First-principles data

ScCu2Zn10 (Fmmm) by DFT-r2SCAN => Sc 3d projected DOS at the Fermi level (states/eV per Sc atom) 1.31, Cu 3d projected DOS at the Fermi level (states/eV per Cu atom) 0.11, Zn 3d projected DOS at the Fermi level (states/eV per Zn atom) 0.009
Al7Ag2LaCa2 (No. 166) by DFT-r2SCAN => Ca 3d projected DOS at the Fermi level (states/eV per Ca atom) 0.43, La 5d projected DOS at the Fermi level (states/eV per La atom) 0.70, La 4f projected DOS at the Fermi level (states/eV per La atom) 0.086, Ag 4d projected DOS at the Fermi level (states/eV per Ag atom) 0.048, Al 3p projected DOS at the Fermi level (states/eV per Al atom) 0.30
RhRuCr2 (No. 8) by DFT-r2SCAN => Cr 3d projected DOS at the Fermi level (states/eV per Cr atom) 0.69, Ru 4d projected DOS at the Fermi level (states/eV per Ru atom) 0.70, Rh 4d projected DOS at the Fermi level (states/eV per Rh atom) 0.47
AuCu6Ge2 (No. 71) by DFT-r2SCAN => Cu 3d projected DOS at the Fermi level (states/eV per Cu atom) 0.090, Au 5d projected DOS at the Fermi level (states/eV per Au atom) 0.071, Ge 4s projected DOS at the Fermi level (states/eV per Ge atom) 0.071, Ge 4p projected DOS at the Fermi level (states/eV per Ge atom) 0.33
ScIrGa2 (P21/m) by DFT-r2SCAN => Sc 3d projected DOS at the Fermi level (states/eV per Sc atom) 0.78, Ir 5d projected DOS at the Fermi level (states/eV per Ir atom) 0.49, Ga 4s projected DOS at the Fermi level (states/eV per Ga atom) 0.035, Ga 4p projected DOS at the Fermi level (states/eV per Ga atom) 0.36
Al8Mg3Ba3 (No. 71) by DFT-r2SCAN => Ba 5d projected DOS at the Fermi level (states/eV per Ba atom) 0.30, Al 3p projected DOS at the Fermi level (states/eV per Al atom) 0.23
V4ZnAl (P4/mmm) by DFT-r2SCAN => V 3d projected DOS at the Fermi level (states/eV per V atom) 0.71, Zn 3d projected DOS at the Fermi level (states/eV per Zn atom) 0.019, Al 3p projected DOS at the Fermi level (states/eV per Al atom) 0.079
Y3HfSb5 (P63/mcm) by r2SCAN+rVV10 => Y 4d projected DOS at the Fermi level (states/eV per Y atom) 0.29, Hf 5d projected DOS at the Fermi level (states/eV per Hf atom) 0.45, Sb 5s projected DOS at the Fermi level (states/eV per Sb atom) 0.011, Sb 5p projected DOS at the Fermi level (states/eV per Sb atom) 0.38
IrRu5Sc6 (No. 71) by DFT-r2SCAN => Sc 3d projected DOS at the Fermi level (states/eV per Sc atom) 0.41, Ru 4d projected DOS at the Fermi level (states/eV per Ru atom) 0.59, Ir 5d projected DOS at the Fermi level (states/eV per Ir atom) 0.28
RuO2 (P21/c) by DFT-r2SCAN => Ru 4d projected DOS at the Fermi level (states/eV per Ru atom) 0.45, O 2p projected DOS at the Fermi level (states/eV per O atom) 0.12
Zn2CuSc (No. 225) by DFT-r2SCAN => Sc 3d projected DOS at the Fermi level (states/eV per Sc atom) 0.84, Cu 3d projected DOS at the Fermi level (states/eV per Cu atom) 0.14, Zn 3d projected DOS at the Fermi level (states/eV per Zn atom) 0.009
CuRhNi (No. 11) by DFT-r2SCAN => Ni 3d projected DOS at the Fermi level (states/eV per Ni atom) 1.11, Rh 4d projected DOS at the Fermi level (states/eV per Rh atom) 1.01, Cu 3d projected DOS at the Fermi level (states/eV per Cu atom) 0.20
CuCo5Zr6 (No. 71) by DFT-r2SCAN => Zr 4d projected DOS at the Fermi level (states/eV per Zr atom) 0.70, Co 3d projected DOS at the Fermi level (states/eV per Co atom) 0.21, Cu 3d projected DOS at the Fermi level (states/eV per Cu atom) 0.14
VTa2C2 (No. 166) by DFT-r2SCAN => Ta 5d projected DOS at the Fermi level (states/eV per Ta atom) 0.36, V 3d projected DOS at the Fermi level (states/eV per V atom) 0.61, C 2p projected DOS at the Fermi level (states/eV per C atom) 0.11
CdCu4Yb (No. 216) by DFT-r2SCAN => Yb 5d projected DOS at the Fermi level (states/eV per Yb atom) 1.03, Yb 4f projected DOS at the Fermi level (states/eV per Yb atom) 1.28, Cu 3d projected DOS at the Fermi level (states/eV per Cu atom) 0.17, Cd 4d projected DOS at the Fermi level (states/eV per Cd atom) 0.006
SrLa5Sb6 (C2/m) by r2SCAN+rVV10 => Sr 4d projected DOS at the Fermi level (states/eV per Sr atom) 0.19, La 5d projected DOS at the Fermi level (states/eV per La atom) 0.16, La 4f projected DOS at the Fermi level (states/eV per La atom) 0.088, Sb 5s projected DOS at the Fermi level (states/eV per Sb atom) 0.002, Sb 5p projected DOS at the Fermi level (states/eV per Sb atom) 0.60
Pt5Fe3 (No. 15) by DFT-r2SCAN => Fe 3d projected DOS at the Fermi level (states/eV per Fe atom) 0.58, Pt 5d projected DOS at the Fermi level (states/eV per Pt atom) 0.30
NbZr2HfO (No. 123) by DFT-r2SCAN => Hf 5d projected DOS at the Fermi level (states/eV per Hf atom) 0.41, Zr 4d projected DOS at the Fermi level (states/eV per Zr atom) 0.49, Nb 4d projected DOS at the Fermi level (states/eV per Nb atom) 0.88, O 2p projected DOS at the Fermi level (states/eV per O atom) 0.026
In3Co2Sc3 (No. 189) by DFT-r2SCAN => Sc 3d projected DOS at the Fermi level (states/eV per Sc atom) 0.57, Co 3d projected DOS at the Fermi level (states/eV per Co atom) 0.61, In 5s projected DOS at the Fermi level (states/eV per In atom) 0.027, In 5p projected DOS at the Fermi level (states/eV per In atom) 0.38
IrRhVMg (No. 216) by DFT-r2SCAN => V 3d projected DOS at the Fermi level (states/eV per V atom) 2.09, Rh 4d projected DOS at the Fermi level (states/eV per Rh atom) 0.74, Ir 5d projected DOS at the Fermi level (states/eV per Ir atom) 0.50
GaRh3Ti2 (No. 164) by DFT-r2SCAN => Ti 3d projected DOS at the Fermi level (states/eV per Ti atom) 1.15, Rh 4d projected DOS at the Fermi level (states/eV per Rh atom) 0.75, Ga 4s projected DOS at the Fermi level (states/eV per Ga atom) 0.027, Ga 4p projected DOS at the Fermi level (states/eV per Ga atom) 0.28
Cr2Tl2GeTe6 (No. 12) by r2SCAN+rVV10 => Te 5p projected DOS at the Fermi level (states/eV per Te atom) 0.35
ZrHfC (No. 12) by DFT-r2SCAN => Hf 5d projected DOS at the Fermi level (states/eV per Hf atom) 0.72, Zr 4d projected DOS at the Fermi level (states/eV per Zr atom) 0.79, C 2p projected DOS at the Fermi level (states/eV per C atom) 0.076
SrAs2 (No. 11) by r2SCAN+rVV10 => Sr 4d projected DOS at the Fermi level (states/eV per Sr atom) 0.021, As 4s projected DOS at the Fermi level (states/eV per As atom) 0.007, As 4p projected DOS at the Fermi level (states/eV per As atom) 0.053